Simulation summary

When Cd$_6$S$_5$Se in R3m is calculated with rev-vdW-DF2 (remark: doubtful: it includes the strain energy of another functional's geometry), the formation energy is -0.7 eV per atom.
We ran DFT-r2SCAN on Cu$_2$HgGeSSe$_3$ in Cm (under 2 GPa pressure) and found that its volume is 22 Å3/atom.
We ran DFT-HSE06 on Al$_2$B$_3$N$_5$ in R3m and found that its computed direct band gap is 5.190 eV.
When Ga$_6$AsSb$_5$ in P3m1 is calculated with PET-OMAD-S (machine-learned potential) (remark: without LO-TO splitting), the ω$_{max}$(Γ) is 243 1/cm.